{"formula": "tetragonal NaCuBr2", "sg": "P4/mmm", "xc": "LDA", "remark": "doubtful: the gap is so narrow that the bands may be inverted", "hole eff. mass (directional harmonic avg.) [m_0]": 0.671}
{"formula": "monoclinic Mg2CdZn3O6", "sg": "Cm", "xc": "r2SCAN+D3(BJ)", "remark": "doubtful", "hole eff. mass (directional harmonic avg.) [m_0]": 0.911}
{"formula": "rhombohedral LiAgTa2O6", "sg": "R3", "xc": "GGA-PBEsol", "remark": "doubtful", "hole eff. mass (directional harmonic avg.) [m_0]": 1.857}
{"formula": "hexagonal Na5AgTe3", "sg": "P-62m", "xc": "GGA-PBEsol", "remark": "doubtful", "hole eff. mass (directional harmonic avg.) [m_0]": 0.792}
{"formula": "hexagonal MoSeTe", "sg": "P-6m2", "case": "biaxial ε_∥ = +1%, (0001) plane", "xc": "PBE+D3(BJ)", "hole eff. mass (directional harmonic avg.) [m_0]": 0.988, "strain energy per atom [meV per atom]": 2.299, "mean in-plane stress σ_∥ (positive = tensile) [GPa]": 1.828}
{"formula": "monoclinic ZrPtS4", "sg": "P2/m", "case": "biaxial ε_∥ = +0.75%, (100) plane", "xc": "vdW-DF2", "hole eff. mass (directional harmonic avg.) [m_0]": 0.654}
{"formula": "GaAl5As6", "sg": "Pmm2", "case": "+2% uniaxial strain along [010], other dimensions held", "xc": "GGA-PBEsol", "hole eff. mass (directional harmonic avg.) [m_0]": 0.199, "strain energy per atom [meV per atom]": 3.620, "uniaxial stress (+ tensile, − compressive) [GPa]": 2.539}
{"formula": "tetragonal BaSnO2", "sg": "P4mm", "xc": "rVV10", "remark": "doubtful", "hole eff. mass (directional harmonic avg.) [m_0]": 0.916}
{"formula": "hexagonal ZrSiC2", "sg": "P63mc", "xc": "GGA-PBEsol", "hole eff. mass (directional harmonic avg.) [m_0]": 0.742}
{"formula": "monoclinic ScAgI4", "sg": "P2/m", "xc": "PBE+D3(BJ)", "hole eff. mass (directional harmonic avg.) [m_0]": 0.610, "G_H [GPa]": 7.88, "Young's modulus (Voigt–Reuss–Hill average) [GPa]": 20.45, "ν_H": 0.297}
{"formula": "tetragonal LaVO4", "sg": "I41/amd", "case": "biaxial ε_∥ = +2%, (100) plane", "xc": "LDA", "remark": "doubtful", "hole eff. mass (directional harmonic avg.) [m_0]": 1.437}
{"formula": "Ag3AsS3", "sg": "R3c", "case": "-3.6% biaxial strain in the (0001) plane", "xc": "GGA-PBE", "hole eff. mass (directional harmonic avg.) [m_0]": 0.652, "strain energy per atom [meV per atom]": 5.611, "mean in-plane stress σ_∥ (positive = tensile) [GPa]": -1.092}
{"formula": "In2MoO6", "sg": "P-31m", "xc": "GGA-PBEsol", "remark": "doubtful", "hole eff. mass (directional harmonic avg.) [m_0]": 1.085}
{"formula": "Cu4InGa3O8", "sg": "P-3m1", "case": "-1% biaxial strain in the (10-10) plane", "xc": "optB88-vdW", "remark": "doubtful", "hole eff. mass (directional harmonic avg.) [m_0]": 1.810}
{"formula": "tetragonal ordered Ge0.5Si0.5O2", "sg": "I-4", "xc": "GGA-PBEsol", "remark": "doubtful", "hole eff. mass (directional harmonic avg.) [m_0]": 5.460}
{"formula": "InAl2P2As", "sg": "P3m1", "xc": "PBE+D3(BJ)", "hole eff. mass (directional harmonic avg.) [m_0]": 0.220}
{"formula": "trigonal BaSr2MgGe2O8", "sg": "P-3m1", "case": "biaxial ε_∥ = -4.5%, (0001) plane", "xc": "GGA-PBE", "remark": "doubtful", "hole eff. mass (directional harmonic avg.) [m_0]": 1.478, "strain energy per atom [meV per atom]": 38.96}
{"formula": "2H-CuScO2", "case": "ε_biax = -3% in the (0001) plane, all other strains zero", "xc": "GGA-PBEsol", "remark": "doubtful", "hole eff. mass (directional harmonic avg.) [m_0]": 1.565, "mean in-plane stress σ_∥ (positive = tensile) [GPa]": -9.949}
{"formula": "ZrGeSiO6", "sg": "P2", "case": "at 5 GPa", "xc": "GLLB-SC", "remark": "doubtful", "hole eff. mass (directional harmonic avg.) [m_0]": 3.260}
{"formula": "rhombohedral ordered PbS0.25Se0.25Te0.5", "sg": "R3m", "case": "biaxial ε_∥ = +1%, (0001) plane", "xc": "LDA", "remark": "doubtful: the gap is so narrow that the bands may be inverted", "hole eff. mass (directional harmonic avg.) [m_0]": 0.093}
{"formula": "rhombohedral Ag2HCl", "sg": "R-3m", "xc": "GGA-PBE", "hole eff. mass (directional harmonic avg.) [m_0]": 0.118}
{"formula": "Pb2InTaO6", "sg": "Pmm2", "xc": "GGA-PBE", "remark": "doubtful", "hole eff. mass (directional harmonic avg.) [m_0]": 0.678}
{"formula": "cubic Rb4GeS4", "sg": "P-43m", "xc": "GGA-PBEsol", "remark": "doubtful", "hole eff. mass (directional harmonic avg.) [m_0]": 5.438}
{"formula": "trigonal YLuO3", "sg": "P3m1", "xc": "r²SCAN", "hole eff. mass (directional harmonic avg.) [m_0]": 0.874}
{"formula": "hexagonal ordered BiGa0.5In0.5S3", "sg": "P-6m2", "xc": "GGA-PBE", "remark": "doubtful: the gap is so narrow that the bands may be inverted", "hole eff. mass (directional harmonic avg.) [m_0]": 0.763}
{"formula": "monoclinic GeSi2O6", "sg": "C2", "case": "uniaxial [001] strain of +1%", "xc": "GGA-PBEsol", "remark": "doubtful", "hole eff. mass (directional harmonic avg.) [m_0]": 3.588}
{"formula": "monoclinic HfPtS2Se2", "sg": "P2/m", "xc": "optB88-vdW", "hole eff. mass (directional harmonic avg.) [m_0]": 0.564}
{"formula": "tetragonal Cs2SiCl2F4", "sg": "I4/mmm", "xc": "r²SCAN", "remark": "doubtful", "hole eff. mass (directional harmonic avg.) [m_0]": 2.185}
{"formula": "monoclinic ordered Mg0.25Cd0.25Zn0.5Te", "sg": "Pm", "xc": "PBE+D3", "hole eff. mass (directional harmonic avg.) [m_0]": 0.237}
{"formula": "Ruddlesden–Popper Li2SrNb2O7", "sg": "Cmcm", "case": "uniaxial [010] strain of -1.5%", "xc": "GGA-PBEsol", "remark": "doubtful", "hole eff. mass (directional harmonic avg.) [m_0]": 2.628}
{"formula": "trigonal Cs2NaBr3", "sg": "P-3m1", "xc": "GGA-PBE", "remark": "doubtful", "hole eff. mass (directional harmonic avg.) [m_0]": 1.395}
{"formula": "Mg3CdGe4O8", "sg": "Pm", "xc": "LDA", "hole eff. mass (directional harmonic avg.) [m_0]": 1.795}